DFT results

Nb (Im-3m), Pt on Nb's site at the 1/2⟨111⟩ screw dislocation, Burgers vector 1/2⟨111⟩, line along ⟨111⟩, one defect per 8.5 Å of line by DFT (PBEsol) => distance between Pt and its closest neighboring atom at the core 2.77 Å, Löwdin atomic charge of Pt at the dislocation core 0.40 e, distance of the lowest-energy site from the dislocation core centre 8.9 Å, excess Voronoi volume of its most stable site in the clean dislocation core -0.6 %